Task: estimate the HSE12s result for the (110) surface of TaAu4 in I4/mmm (4.1 Å film) (remark: doubtful).
Answer: density of states within about 0.2 eV of the Fermi level 0.547 states/eV per atom

Q: What does DFT-LDA give for the (001) surface of Ta10W in C2/m (12.3 Å film)?
A: The density of states within about 0.2 eV of the Fermi level is 1.260 states/eV per atom.

Task: estimate the r2SCAN meta-GGA result for the (110) face of Zr4FeGa in P4/mcc (9.1 Å thick layer).
Answer: density of states within about 0.2 eV of the Fermi level 0.818 states/eV per atom

Q: What does r2SCAN meta-GGA give for the (010) face of V3WRu2 in Cmmm (19.1 Å thick layer)?
A: The density of states within about 0.2 eV of the Fermi level is 0.725 states/eV per atom.

Task: estimate the DFT-LDA result for the (100) face of Y3Ir in Pnma (10.7 Å thick layer).
Answer: density of states within about 0.2 eV of the Fermi level 1.371 states/eV per atom

Q: What does HISS+SOC give for a (110) thin film of Zr4NS (~8 Å slab cut parallel to {100} of the tetragonal parent structure, with Te occupying the outermost S sites)?
A: The density of states within about 0.2 eV of the Fermi level is 0.501 states/eV per atom.

Task: estimate the r2SCAN meta-GGA result for the (001) surface of V2Ni3 in Cmcm (8.2 Å film).
Answer: density of states within about 0.2 eV of the Fermi level 0.991 states/eV per atom, spin polarisation near the Fermi level 20.41 % and largest spin moment on one atom 1.338 μB

Task: estimate the r2SCAN+SOC result for the (001) face of Y2Pt2In3 in C2/m (13.6 Å thick layer).
Answer: density of states within about 0.2 eV of the Fermi level 0.555 states/eV per atom